PBEsol gives HfMnIr2 (Pmmm, orthorhombic) a mean density of states in a window of roughly ±0.4 eV centred on EF of 0.544 states/eV per atom and a maximum local spin moment of 3.349 μ_B.
OFR2 predicts that the La_Sc defect (next to 8 Al) in Sc4AgAl3 (Pmmm, orthorhombic) (1 out of 16) has a mean density of states in a window of roughly ±0.4 eV centred on EF of 0.679 states/eV per atom.
PBEsol gives In2Ga3P4As(100) surface (Imm2, orthorhombic) (4.0-Å-thick slab) an E_vac − E_VBM of 5.25 eV.
r2SCAN predicts that the Ni_Co defect in BaCoGa4 (Pmma, orthorhombic) (1 out of 4) has a lattice parameter a of 7.753 angstrom, a unit-cell parameter b of 4.006 angstrom, a unit-cell parameter c of 7.772 angstrom, an average of the 8 shortest interatomic distances from the doping site of 2.508 angstrom and a volumetric strain based on volume per atom of 0.207 %.
WC gives YIr2 (P63/mmc) a mean density of states in a window of roughly ±0.4 eV centred on EF of 0.608 states/eV per atom.
r2SCAN predicts that a neutral Hf vacancy (next to 4 Ag, 2 Cu and 8 Hf) in Hf2AgCu (P4mm) (32-atom cell, from the pure elements) has a defect formation energy of 3.00 eV.
PBEsol predicts that Sc6IrTe2 (P-62m, hexagonal) has an average volume per atom of 21.4 Å³ per atom.
HSE06 gives TaNiP(010) surface (Pnma, orthorhombic) (3.6-Å-thick slab) (remark: doubtful: it includes the strain energy of another functional's geometry) a surface formation energy of 2.24 J/m^2.
r2SCAN+SOC gives the Be_Ge defect in Hf3Ge2 (P4/mbm, tetragonal) (1 out of 12) (remark: doubtful: it includes the strain energy of another functional's geometry) a ΔE_sub of 1.48 eV.
PBEsol gives Hg substituting for Cd (site 5 of 6) in Cd2SSe (Pmm2) (1 in 16) a ΔE_sub of 0.82 eV.
HSE06 gives Sr2In3Bi2(110) surface (C2/m, monoclinic) (9.5-Å-thick slab) (remark: doubtful: it includes the strain energy of another functional's geometry) a surface formation energy of 0.34 J/m^2.
HSE06 gives CsVI3(10-10) surface (P63/mmc, hexagonal) (6.9-Å-thick slab) (remark: not the ground state) a maximum local spin moment of 2.812 μ_B.
HSE06 predicts that the Co_Zn defect in gahnite (zinc aluminate) (1 out of 4) has a ΔE_sub of 0.03 eV.
HSE06 gives the v_O[0] defect (next to 2 Ta) in Ba3FeTa2O9 (P-3m1, trigonal) (supercell of 30 atoms) a mean density of states in a window of roughly ±0.4 eV centred on EF of 0.035 states/eV per atom, a spin polarization around the Fermi energy of -21.18 %, a total spin magnetic moment of the cell of 7.998 μ_B and a maximum local spin moment of 3.617 μ_B.
HSEsol predicts that Mg4Pt2InAl(11-20) surface (P-6m2, hexagonal) (11.2-Å-thick slab) has a workfunction of 4.33 eV.
PBEsol gives InGaP2(11-20) surface (R-3m, rhombohedral) (6.0-Å-thick slab) an E_vac − E_CBM of 4.78 eV.